Simulation summary

With r2SCAN-L, we obtain for V2CrS4Se2 (space group P3m1) a magnetic moment of 0.20 μ_B/atom.
Calculations on CrCuSrS3 (space group P21/m, monoclinic) (spins parallel) with r2SCAN yield a magnetic moment of 0.50 μ_B/atom.